Calculated properties

Within WC, AsK2PRb4 (No. 12) (remark: doubtful: it includes the strain energy of another functional's geometry) is found to have an energy of mixing from Rb2KAs and Rb2KP in the P63/mmc structure of 0.748 meV/atom. Within DFT-PBEsol, AsK4P3Rb8 (No. 44) is found to have an energy of mixing from Rb2KAs and Rb2KP in the P63/mmc structure of 0.660 meV/atom.